Calculated properties

Mg3ZnO4 in P-43m (pressure: 4 GPa) was studied in PBEsol (remark: without LO-TO splitting), where its top optical phonon equals 551 cm-1. When HfSe2 (P-3m1) at ambient pressure is measured, the density is 7.46 g/cm³. When HfSe2 (octahedral coordination, P-3m1) at ambient pressure is measured, a = 3.748, c = 6.159 Å. Within r2SCAN+D3(BJ), 1T-hafnium(IV) selenide in P-3m1 (pressure: 3 GPa) is found to have a lattice constant a of 3.692 Å, a lattice constant c of 5.923 Å, a density of 7.988 g/cm³, a mean distance to the nearest neighbour of 2.642 Å, a shortest distance from Se to its first shell of neighbours of 2.642 Å and a longest distance from Se to its first shell of neighbours of 2.642 Å. strontium hexafluoroplumbate(IV) (SrPbF6) in R-3 was studied in HSE06, where its computed smallest direct gap equals 6.115 eV. Within OFR2, Hf2Ga in I4/mcm is found to have an energy of formation of -0.44 eV/atom.